| compound | case | theory | remark | result |
|---|---|---|---|---|
| Mo(CH3)F5* + H* -> MoF5* + CH4* on Mo (111) | - | RPBE//rev-vdW-DF2 | this method puts whole depositions too far uphill | reaction energy E_rxn, non-interacting separate adsorbates -0.93 eV |
| β-Si3N4(0001) (NH2: 6.0 nm⁻², NH: 6.0 nm⁻²) | loss peak (mostly the N-H stretch of weakly hydrogen-bonded NH bonded to two Si) in the infrared difference spectrum (after less before, reacting groups only, field normal to the surface, 20 cm-1 line width) of the step N-H* + SiH2I2 → N-SiH2I* + HI, 1.5 nm² cell | r2SCAN+rVV10 | such values missed their lab check in r2SCAN+rVV10; the product may have lower forms | ω_harm 3395 cm⁻¹ |
| zinc-blende ZnTe | Al interstitial | DD-RSH-CAM | the guest may have taken a host atom's site; this charge state isn't settled | d_NN(Al–Te) at q = +2 2.63 Å; d_NN(Al–Zn) at q = +1 2.49 Å |
| O2 on the bare Cu2O(111) surface | coverage 0.81 per nm², intact | ωB97M-V//r2SCAN+rVV10 | not checked against measurements | E_slab+ads − E_slab − E_ads,free 0.52 eV |
| amorphous-phase InGaZnO4 | Ga atom (bonded to 4 O; 3.82 Å from the defect) at an O vacancy holding one H (charge -1; as H on metal; the missing O was bonded to 3 In and 1 Ga; nearest metals In at 2.1 Å, In at 2.3 Å, Ga at 2.4 Å, In at 2.6 Å and Ga at 3.7 Å) | LAK on r2SCAN geometries | such values missed their lab check; a learned potential made the glass; metals trap two of the electrons, and in HSE06 such forms are almost never as stable as charge +1 | C_Q(⁷¹Ga) -16.6 MHz |
| Al0.75Sc0.25N with 8.33% cation-site Ga doping in the layered-hexagonal (h-BN-type) phase, layers held planar | clamped to the wurtzite phase's (0001) plane at +2% biaxial strain, one quasi-random Al32Sc12Ga4N48 cell | HSE06 on r2SCAN+rVV10 geometries | this method missed its lab check | calculated E_gap (counting any defect levels) 2.95 eV |
| bond-breaking attack by aqueous F⁻, with NH4⁺ present, on the Si–O bond of the low-k SiOCH model cluster Si(OSiH3)2(CH3)–OSiH3 | 3 further explicit waters, etchant at 1 mol/L, its parts already together, associative path | ωB97M-V/SMD//B3LYP-D4 | this method missed its lab check | Gibbs free energy of the reactant complex relative to the separated reactants at 25 °C 35.3 kJ mol⁻¹; Gibbs energy of activation Δ‡G for TS1 measured from the isolated reactants (formation of the Si-F bond, 25 °C) 54.2 kJ mol⁻¹; ΔG of the adduct intermediate with respect to the separate reactants at 25 °C 46.8 kJ mol⁻¹; ΔG(isolated reactants → transition state 2) for cleavage of the Si–O bond at 25 °C 76.0 kJ mol⁻¹; ΔG of the product complex vs. separated reactants (25 °C) 57.9 kJ mol⁻¹ |
| reaction Ti(NH2)(Cp)* + H* → Ti(NH2)* + CpH* on N/Ti-terminated TiN(100) | - | RPBE//rev-vdW-DF2 | this method puts whole depositions too far uphill | reaction energy E_rxn, non-interacting separate adsorbates 2.36 eV |